Crystal, Case, Method, Remark, Result
CCHCH(C)O adsorbed on the Ru (0001) facet, -, r2SCAN+rVV10//rev-vdW-DF2, the same calculation in rev-vdW-DF2 missed its lab check, "ΔE_f (vs. CH4(g), H2O(g), H2(g)) 4.91 eV"
non-crystalline In–Ga–Zn oxide with [In]:[Ga]:[Zn] = 3:1:1, "In atom (with a share of the trapped electrons; neighbours O at 2.19, 2.19, 2.20 and 2.37 Å; nearest metal In at 2.85 Å; 2.05 Å from the defect) at an O vacancy (charge 0; the missing O was bonded to 4 In; nearest metals In at 1.9 Å, In at 2.0 Å, In at 2.6 Å, In at 2.6 Å and In at 3.6 Å)", r2SCAN ΔSCF, not checked against measurements; a learned potential made the glass, ΔBE(In 3d) relative to the In mean in the defect-free film -0.04 eV
the aqueous equilibrium [SiF3(OH)(H2O)] ⇌ [SiF3(OH)2]⁻ + H⁺, -, DLPNO-CCSD(T)/CBS//B3LYP-D4 plus ωB97M-V/SMD solvation with no outer waters and a literature proton hydration energy, the same calculation in ωB97M-V/SMD missed its lab check; the method's mean absolute error on like measurements is 4.4 log units, acidity constant pK_a at 25 °C -1.7
GeH4 on clean RuAl(110), "coverage 1.00 per nm², reacted: split into GeH2 (on Ru) and 2 × H (on Ru), 2 Ge-H bonds opened", r2SCAN+rVV10, -, net atomic (Bader) charge on the original adsorbate atoms -0.71 e; work function change upon adsorption 0.13 eV